First-principles data

| Crystal | System | Functional | Remark | Result |
|---|---|---|---|---|
| gallium arsenide (GaAs) | Er_Ga, electrically neutral | r2SCAN + T-matrix | not checked against measurements | lowest resonance frequency in phonon scattering from the phase shifts, including broad resonances 1.4 THz |
| aluminum nitride (AlN) | Ti_i, defect charge +2, spin magnetic moment 2 μB | DFT-r2SCAN | - | Ti–Al distance to the 2 nearest Al neighbors 2.34 Å; radial force constant kr between Ti and each of its 2 nearest Al neighbours 10.3 eV/Å²; 3rd shortest Ti–Al interatomic distance 2.41 Å; spring constant for stretching between titanium and the 3rd closest aluminum atom 9.2 eV/Å²; interatomic distance r(Ti–N) to the 6th closest N atom 2.44 Å; Ti–N stretching force constant for the 6th nearest N atom -0.1 eV/Å² |